Computed values

Formula & Space group & Case & Theory & Result \\
\hline
tetragonal CaScGe & P4/nmm & - & DFT (r2SCAN) & average energy of a set of vacancies 1.67 eV \\
triclinic Sr16Ge3As2Te7 & P1 & neutral Te vacancy defect, Te-rich conditions & r²SCAN+rVV10 & E_form 4.44 eV \\
NiPtSiP2Se & Pca21 & (010) surface, slab: large & the study of adsorption in HSE06 (starting from r²SCAN+rVV10's structures) & HSE06 adsorption energy of CO -1.27 eV \\
hexagonal HgMo7Si14N28 & P-6m2 & - & DFT (r2SCAN) & theoretical energy band gap 0.00 eV \\
trigonal Y2Zr11C12 & P-3 & - & DFT (r2SCAN) & shear modulus 145 GPa; Young's modulus of elasticity 348 GPa \\
2H-WS2 & P6_3/mmc & - & derived from HSE06, and from the study of doping limits (r²SCAN+rVV10, against HSE06's band edges) & width of the Fermi-level window between the doping limits 4.88 eV \\
NaBiTe2 & C2/c & - & HSE06 with spin-orbit coupling & difference between the direct and fundamental band gaps (HSE06+SOC) 0.10 eV; Eg(HSE06) − Eg(HSE06+SOC) 0.64 eV \\
HoErWB6 & P6mm & (10-12) surface & r²SCAN+rVV10 & E_surf 2.67 J/m^2 \\
triclinic La7Sc8ThO24 & P-1 & (102) surface plane & DFT (r2SCAN) & E_surf 1.18 J/m^2 \\
MgZnO2 & Cmmm & (110) surface & r²SCAN+rVV10 & depth of the valence band maximum below the vacuum level in semilocal DFT 6.53 eV; E_vac − E_CBM (semilocal DFT) 3.99 eV \\
hexagonal ThRuGaH2 & P6_3/mmc & (0001) surface plane & RPBE & RPBE molecular adsorption energy of N2 -0.32 eV \\
Na2Pd9Hg & P4/mmm & (110) surface & DFT (r2SCAN) & E_surf 1.14 J/m^2 \\